[LDA] Pb2AlNbO6 (space group I4/m) (remark: doubtful): hole effective mass (harmonic mean over directions) = 0.429 m₀
[LDA] KIrO2 (space group P63/mmc): hole effective mass (harmonic mean over directions) = 2.378 m₀
[mTASK] Ba3WO6 (space group C2/m): hole effective mass (harmonic mean over directions) = 1.859 m₀
[LDA] CsRbPb2STe2 (space group Cm): hole effective mass (harmonic mean over directions) = 1.075 m₀
[r²SCAN] KLiSO4 (space group F-43m) (remark: doubtful): hole effective mass (harmonic mean over directions) = 2.535 m₀
[SCAN+rVV10] AgCuCo2O4 (space group P-6m2) (remark: doubtful): hole effective mass (harmonic mean over directions) = 7.498 m₀
[PBEsol] Y2AgAuS4 (space group Pm): hole effective mass (harmonic mean over directions) = 0.460 m₀, G_Hill = 11.48 GPa, VRH Young's modulus = 32.55 GPa, highest Gamma-point phonon wavenumber of the calculated cell = 328.7 cm^-1, ν_VRH = 0.418, isotropic aggregate VP = 3.814 km/s
[BLYP] ScAsS3 (space group R3c): hole effective mass (harmonic mean over directions) = 1.165 m₀
[PBEsol+SOC] NaIrTe2 (space group P-3m1): hole effective mass (harmonic mean over directions) = 0.683 m₀
[GLLB-SC] Cd2HgZnS4 (space group Pmm2): hole effective mass (harmonic mean over directions) = 0.382 m₀
[PBEsol] Li5PS (space group P4/mmm): hole effective mass (harmonic mean over directions) = 0.431 m₀, G_Hill = 38.63 GPa, VRH Young's modulus = 89.39 GPa, elastic modulus C11 = 108.3 GPa, elastic modulus C12 = -1.12 GPa
[r2SCAN+D3(BJ)] Cd2HgSeTeS (space group C2): hole effective mass (harmonic mean over directions) = 0.179 m₀, mixing energy relative to Cd2HgSeTe2 and Cd2HgSeS2 in the Imm2 structure = 6.470 meV atom⁻¹
[r²SCAN] SrAgAsO4 (space group Cmcm): hole effective mass (harmonic mean over directions) = 1.482 m₀
[PBEsol] Au2CdSiS4 (space group Pmn21) (remark: doubtful): hole effective mass (harmonic mean over directions) = 0.660 m₀
[TASK] CsLiCd3O4 (space group Cm): hole effective mass (harmonic mean over directions) = 1.273 m₀
[r2SCAN+D3(BJ)] Ag6TaNbS8 (space group P-4m2): hole effective mass (harmonic mean over directions) = 0.751 m₀
[PBEsol] Sn2F3Cl (space group Cmcm) (remark: doubtful: two programs disagree under PBEsol): hole effective mass (harmonic mean over directions) = 1.060 m₀
[TASK] Pb3GeO6 (space group R-3): hole effective mass (harmonic mean over directions) = 1.153 m₀
[PBEsol+D3] ordered In0.6Al0.4P (space group I-4m2): hole effective mass (harmonic mean over directions) = 0.231 m₀
[PBEsol+D3(BJ)] LiNa2BiBr6 (space group R3): hole effective mass (harmonic mean over directions) = 2.715 m₀
[mTASK] ScWN3 (space group Pmc21): hole effective mass (harmonic mean over directions) = 0.931 m₀
[r²SCAN] PbWO4 (space group Cmcm): hole effective mass (harmonic mean over directions) = 0.888 m₀
[MGGAC] Sc3Y2N5 (space group I4/mmm): hole effective mass (harmonic mean over directions) = 0.361 m₀
[PBEsol] Li2YScSe3S (space group Pm): hole effective mass (harmonic mean over directions) = 0.585 m₀, G_Hill = 31.04 GPa, VRH Young's modulus = 76.80 GPa, highest Gamma-point phonon wavenumber of the calculated cell = 314.2 cm^-1, mixing energy relative to Li2YScSe4 and Li2YScS4 in the P2/m structure = 1.940 meV atom⁻¹, ν_VRH = 0.237